DFT results

## cobalt(II) fluoride (CoF2) (Fm-3m, #225), (3 3 1)-oriented surface, terminated by a half-occupied layer of F, with a half-occupied layer of Co, a half-occupied layer of F and F beneath, from the bulk band edges
DFT-HSE06 results
EA: 2.11 eV

## Ca2MgO3(21-32) surface (P-3m1, #164), Ca2MgO3-terminated, with Ca2MgO3 beneath, from the bulk band edges
DFT-r2SCAN results
EA: -0.07 eV

## Y4Ga2O9 (P2_1/c, #14), H_i
DFT-HSE06 results
E(+/−) - E_VBM: 3.60 eV
E_CBM - E(+/−): 1.73 eV

## BaV6O11 (Cmcm), neutral O vacancy, site 8f at 0 0.33 0.08, O-rich
r2SCAN+U results
change in total magnetic moment: 2 μB

## Sr2Ge2Se5 (P21/c), P on Se's site, site 4e at 0.1 0.09 0.94
r2SCAN+rVV10 with HSE06 band edges results
E(+/−) - E_VBM: 0.95 eV
E_CBM - E(+/−): 1.19 eV

## Na6(PO4)2·H2O(1 0 1) surface (C2/c, #15), NaO-terminated, with Na beneath, from the bulk band edges
DFT-r2SCAN results
E_vac − E_VBM: 5.86 eV

## hafnium(IV) nitride (Hf3N4) (C2/m, #12), (2 0 1)-oriented surface, N-terminated, with Hf beneath, from the bulk band edges
DFT-r2SCAN results
E_vac − E_VBM: 5.64 eV

## In2SiS3 (P-1), (01-1) surface, ending in In over InS
r2SCAN+rVV10 results
γ_surf: 0.20 J/m2

## HgGa4Sb4Te(0001) surface (R3m, #160), terminated by a half-occupied layer of Hg, with Te beneath
r2SCAN+rVV10 results
work function: 4.69 eV

## Th2O(PO4)2 (Cmce), interstitial Th
r2SCAN with HSE06 band edges results
number of unpaired electrons in the +4 charge state: 0.00
number of unpaired electrons in the +2 charge state: 0.00
number of unpaired electrons in the +1 charge state: 1

## cristobalite-type boron arsenate (I-4, #82), H_i
DFT-HSE06 results
remark: further charges may be stable
E(+/−) - E_VBM: 4.38 eV
E_CBM - E(+/−): 2.48 eV

## alpha-cuprous aluminum tetrachloride, Mg_Cu, under the most favorable growth conditions for the defect
r2SCAN with HSE06 band edges results
charge-state +1 formation energy (EF at the VB maximum): -0.07 eV
charge-state 0 formation energy (EF at the VB maximum): 3.57 eV
charge-state -1 formation energy (EF at the VB maximum): 6.41 eV